We ran r²SCAN+rVV10 on SnBrCl [Pnma] and found that its C44 is 16.3 GPa, its C55 is 12.7 GPa and its C66 is 10.2 GPa.
We ran r²SCAN on La4Si2Sb [I-42d] and found that its occupation n_5d per La atom is 2.1, its La 5d-band center vs. E_F (occupied states) is -2.08 eV, its occupation n_4f per La atom is 0.1, its La 4f-band center vs. E_F (occupied states) is -1.47 eV, its occupation n_3p per Si atom is 3.0 and its Si 3p-band center vs. E_F (occupied states) is -1.55 eV.
When CrCo7 [Fm-3m, No. 225] is calculated with r²SCAN, the smallest cobalt–cobalt separation d_min is 2.50 Å and the closest Cr–Co contact distance is 2.50 Å.
When Zn2Te2O7 [P1, No. 1] is calculated with r²SCAN, the closest Te–O contact distance is 1.82 Å and the closest Zn–O contact distance is 1.90 Å.